Computed values

1. BaGeP [Pmma, No. 51]: r2SCAN+rVV10 ⟨ε2^inter⟩ (800–2500 nm) 6.6
2. Al3Ga2Hf [P-4m2, No. 115]: r2SCAN ⟨ε2^inter⟩ (800–2500 nm) 32
3. Mo4WSi3 [I4/mcm, No. 140]: r2SCAN ⟨ε2^inter⟩ (800–2500 nm) 58
4. RuLa2 [P42/mnm, No. 136]: r2SCAN ⟨ε2^inter⟩ (800–2500 nm) 39
5. PtCa6Ba2 [Fm-3m, No. 225]: r2SCAN ⟨ε2^inter⟩ (800–2500 nm) 27
6. Au4Ag3Pt2 [C2/m, No. 12]: r2SCAN ⟨ε2^inter⟩ (800–2500 nm) 36
7. In2Au2PdNiZr2 [P-4m2, No. 115]: r2SCAN ⟨ε2^inter⟩ (800–2500 nm) 24
8. Pt8Y2P [Amm2, No. 38]: r2SCAN ⟨ε2^inter⟩ (800–2500 nm) 46
9. MoScB3 [Cmcm, No. 63]: r2SCAN ⟨ε2^inter⟩ (800–2500 nm) 36
10. Ru2InSn [P4/mmm]: r2SCAN ⟨ε2^inter⟩ (800–2500 nm) 6.1
11. PtRh [P4/mmm, No. 123]: r2SCAN ⟨ε2^inter⟩ (800–2500 nm) 56
12. NpNiSi3 [I4mm]: r2SCAN ⟨ε2^inter⟩ (800–2500 nm) 34
13. Zn2Au8Y [C2/m, No. 12]: r2SCAN ⟨ε2^inter⟩ (800–2500 nm) 54
14. GaZn6Rh2 [C2/m, No. 12]: r2SCAN ⟨ε2^inter⟩ (800–2500 nm) 31
15. Au3Hf2 [I4/mmm, No. 139]: r2SCAN ⟨ε2^inter⟩ (800–2500 nm) 26
16. In2Ce [Imma, No. 74]: r2SCAN ⟨ε2^inter⟩ (800–2500 nm) 34
17. Ni4Ca3P4 [Immm, No. 71]: r2SCAN ⟨ε2^inter⟩ (800–2500 nm) 20
18. SnIn2Sr2 [C2/m, No. 12]: r2SCAN ⟨ε2^inter⟩ (800–2500 nm) 19
19. IrNiFeTi [Pmmm, No. 47]: r2SCAN ⟨ε2^inter⟩ (800–2500 nm) 25
20. MgIn4Ga4 [I4/mmm]: r2SCAN ⟨ε2^inter⟩ (800–2500 nm) 98
21. MnWYSi2 [I-4m2, No. 119]: r2SCAN ⟨ε2^inter⟩ (800–2500 nm) 27
22. Fe2Gd2I [P63/mmc, No. 194]: r2SCAN ⟨ε2^inter⟩ (800–2500 nm) 9.1
23. GaLaBa [P4/nmm, No. 129]: r2SCAN ⟨ε2^inter⟩ (800–2500 nm) 29
24. Zn6AuAg5 [Immm, No. 71]: r2SCAN ⟨ε2^inter⟩ (800–2500 nm) 7.9